1. In$_{2}$NAs (Pmm2): GGA-PBE volume 22.0 Å^3/atom